Relaxed structures from a DFT study of the gas-phase silylation NiCl2 + SiH2Cl2 → Ni(SiHCl2)Cl + HCl

They can include metastable forms and fragments. Learned potentials proposed many of the starting structures.

A free molecule (3 Cl, 1 H, 1 Ni and 1 Si atoms, singlet), relaxed in ωB97X-D3(BJ):
6
pbc="F F F"
Ni 0.777 1.264 0.07
Cl 2.448 0.689 -0.98
Cl -1.498 -1.089 -1.414
Si -0.338 -0.475 0.121
H -0.192 -1.602 1.058
Cl -1.198 1.213 1.146

A free molecule (3 Cl, 1 H, 1 Ni and 1 Si atoms, triplet), relaxed in ωB97X-D3(BJ):
6
pbc="F F F"
Ni 1.052 0.74 -0.581
Cl 2.678 2.092 -0.602
Cl -0.487 -1.889 1.678
Si -0.697 -0.233 0.503
H -2.125 0.153 0.571
Cl -0.422 -0.862 -1.569
